{"compound": "tetragonal FeMoTi6", "space_group": "#139", "system": "W at the Mo position, sublattice concentration 1/4", "method": "r2SCAN+SOC", "remark": "doubtful: it includes the strain energy of another functional's geometry", "ΔE_sub [eV]": 0.5}
{"compound": "orthorhombic As4La2Ni3Pt", "space_group": "#21", "system": "Ag at the Ni position (5-fold site), sublattice concentration 1/9", "method": "r2SCAN+rVV10", "ΔE_sub [eV]": 1.3}
{"compound": "monoclinic Bi4Sb2Se4Te5", "space_group": "#8", "system": "2D sheet, 1 monolayer", "method": "HSE06+D3", "computed electronic band gap [eV]": 1.1}
{"compound": "HfMoZr", "system": "slab model of the (100) surface, film thickness ~8 Å", "method": "DFT (LDA)", "electron work function [eV]": 3.1}